[r²SCAN] Al3InGa2N6 (P1): calculated maximum bandgap in the neighbourhood of the Fermi energy = 2.681 eV, calculated energy gap between occupied and unoccupied states = 2.681 eV
[GGA-PBE] PtSn4-type IrSn4, (110)-oriented surface, 5.6 Å slab: nearest-neighbor distance averaged over all atoms = 2.668 Å, vertical distance between the film's topmost and bottommost nuclei = 3.683 Å, shortest interatomic distance d_min = 2.611 Å
[LDA] CoFe (R-3m), (11-20)-oriented surface, 8.9 Å slab: vacuum work function = 3.83 eV
[rev-vdW-DF2] SrBiS2F (P4/nmm), freestanding sheet, 1-layer: ionization potential (IP) = 5.40 eV
[SCAN] Sr4SSe3 (R-3m), Bi at the S position (BiS), substituted fraction x = 1/4: total magnetization of the cell = 1 Bohr magnetons, highest spin magnetic moment among all atomic sites = 0.458 Bohr magnetons
[PBE+D3(BJ)] Li4B2O5 (C2/c) (remark: doubtful: it includes the strain energy of another functional's geometry): ΔE_f = -2.34 eV/atom
[GGA-PBE] Ni4MnCu3 (I4/mmm), Pd at the Cu position (PdCu) (next to 4 Cu and 8 Ni), 8.33% Pd doping: length of lattice vector a = 5.145 Å, unit-cell edge length c = 7.047 Å, mean distance between the dopant and its 12 nearest neighbours = 2.579 Å, per-atom volume change ΔV/V_0 = 1.151 %
[GGA-PBEsol] Nb3Ga2 (P4/mbm) (remark: doubtful: it includes the strain energy of another functional's geometry): ΔE_f = -0.41 eV/atom